{"formula": "indium bismuthide", "sg": "P-6m2, #187", "case": "uniaxial strain ∥ [0001]: +1%", "xc": "DFT (r2SCAN)", "remark": "doubtful: the k-mesh, or the interpolation on it, may be too coarse", "lattice constant c [Å]": 6.002}
{"formula": "Ni4Ir", "sg": "I4/mmm, #139", "xc": "hybrid DFT (HSE06)", "remark": "doubtful: it includes the strain energy of another functional's geometry", "formation energy [eV per atom]": 0.02}